Simulation summary

- Ru3Mo/a-SiO2 gate stack: r2SCAN (remark: a learned potential made the glass) effective work function 4.414 eV, vacuum work function of the separated metal slab 4.407 eV, unrelaxed W_sep 1.285 J/m2
- CdZnTe2(001) contacted by Ti2AlN: r2SCAN specific interfacial energy -0.49 J/m2
- Ti2AsTe2 homobilayer: r2SCAN+rVV10 normal interface stiffness (Knn) 49.0 GPa/nm, shear stiffness 17.6 GPa/nm, interlayer gap d_gap (nucleus to nucleus) 3.352 angstrom
- O impurity on the As site at the Pd(001)/GaAs(001) interface, 1.56×10¹⁴/cm²: HSE06 (remark: an idealized interface; the same calculation in r2SCAN failed its lab check on Si and Ge) dopant energy at the interface relative to that in bulk GaAs -1.59 eV